Computed values

crystal	space group	case	theory	result	measured
Ir3Sn7	Im-3m	-	DFT (r2SCAN)	ρ 11.15 g/cm3; ΔE vs. competing phases 23 meV atom⁻¹; cohesive energy E_c 4.67 eV/atom; DOS(E_F) 0.09 per eV per atom	-
Sr3O(O2)2	Immm	-	DFT (r2SCAN)	ρ 4.71 g/cm3	-
PdSe	P42/m	-	DFT (r2SCAN)	ρ 7.68 g/cm3; ΔE vs. competing phases -22 meV atom⁻¹; cohesive energy E_c 3.70 eV/atom; DOS(E_F) 0.05 per eV per atom	density 7.8 g/cm³
CaCoSi2	Cmcm	-	DFT (r2SCAN)	ρ 3.88 g/cm3; ΔE vs. competing phases 69 meV atom⁻¹; cohesive energy E_c 4.51 eV/atom; DOS(E_F) 0.53 per eV per atom	-
ordered LuSe0.75S0.25	R-3m	-	DFT (r2SCAN)	ρ 9.38 g/cm3; cohesive energy E_c 5.33 eV/atom; DOS(E_F) 0.339 per eV per atom	-
NaVMoO6	P3	non-spin-polarized	DFT (r2SCAN)	ρ 3.84 g/cm3; cohesive energy E_c 5.45 eV/atom	-
Ca4Ni3C5	C2/m	-	r2SCAN+rVV10	ρ 3.57 g/cm3; cohesive energy E_c 5.44 eV/atom; DOS(E_F) 0.20 per eV per atom	-
Ta2Te3	C2/m	-	optB86b-vdW	ρ 9.44 g/cm3; ΔE vs. competing phases -13 meV atom⁻¹; DOS(E_F) 0.47 per eV per atom	-